* PtAg3 (Pm-3m), -1% biaxial strain in the (111) plane: r²SCAN+SOC V/N 16.4 Å^3/atom
* NaCuC2 (P4/mmm): r²SCAN+D4 (remark: without LO-TO splitting) highest Γ-point phonon frequency 2004 cm⁻¹
* tetragonal HfH₂: PET-OMAD-S (machine-learned potential) stiffness matrix element C44 37.98 GPa, max. Γ phonon freq. (computed cell) 1359 cm⁻¹, Poisson's ratio (Voigt–Reuss–Hill average) 0.407, longitudinal sound speed in the polycrystalline material 4.077 km s⁻¹, transverse elastic wave velocity in the polycrystal 1.616 km s⁻¹, Debye temperature from elastic constants 267.2 K
* SnZn₂AuLa (I4mm, No. 107): HSE06 hybrid DFT incompressibility 77 GPa
* Fe₂Si (P3̄m1, No. 164): DFT (PBEsol) heat of formation -0.48 eV/atom; vs experiment: Fe2Si (phase not stated): formation enthalpy = -77.9 kJ/mol
* ZnSiN₂ (R3m, No. 160): SevenNet-l3i5+D3(BJ) (machine-learned potential) (remark: without LO-TO splitting) highest Γ-point phonon frequency 1046 cm⁻¹
* CaTi2Ga4 (I4/mmm): r2SCAN meta-GGA theoretical density 5.550 g/cm3, mean nearest-neighbour distance 2.733 Å, a-axis lattice constant 6.849 Å, lattice parameter c 5.290 Å, avg. NN distance at the Ca site (4 neighbors) 2.911 Å
* Cs₂B₂ZrO₆ (R3̄m, No. 166): mBJ (remark: doubtful) electron band mass 1.74 m_0